Simulation summary

Ta2NbWC4(110) slab (space group P4mm), slab thickness = 11.1 Å | r2SCAN | surface energy: 1.49 J/m²
Au3Ag2Sn3(11-20) slab (space group P63/mcm), slab thickness = 8.2 Å | HSE06 (remark: doubtful: the cells may differ in a second way, such as a distortion that only some of them made, so their differences needn't come from the stated change) | density of states within about 0.2 eV of the Fermi level: 0.278 states/eV per atom
Pt2Te3 (space group C2/m), Bi substituting for Pt (next to 6 Te), 1 in 12 | r²SCAN+D3(BJ)-ATM (remark: doubtful: it includes the strain energy of another functional's geometry) | substitution energy: 1.93 eV
ZrNb2N (space group P4/nmm), (101) surface, 9.4 Å film | r²SCAN+SOC (remark: doubtful: it includes the strain energy of another functional's geometry) | surface energy: 2.46 J/m²
ZrIrNiAl (space group F-43m) | PBEsol+DMFT | largest lasting moment of a d shell in the paramagnet: 0.139 μB | largest instantaneous moment of a d shell: 1.018 μB | mass enhancement of the quasiparticles: 1.229
InGa4P2N2Sb (space group Cm) | PET-OMat-S (machine-learned potential) | energy of formation: -0.16 eV per atom
RhIr2Te6 (space group C2/m), Bi incorporated on the Te sublattice (BiTe) (next to 3 Ir), 2.78% Bi-doped | r2SCAN | lattice constant a: 20.05 Å | lattice constant b: 4.031 Å | lattice constant c: 5.408 Å | mean distance from the doped site to its 3 nearest neighbours: 2.803 Å | change in volume per atom: 0.162 %
Pb3Se2Te (space group P-3m1), neutral vacant Te site (VTe), simulation box of 24 atoms | r2SCAN | calculated gap between filled and empty levels: 0.000 eV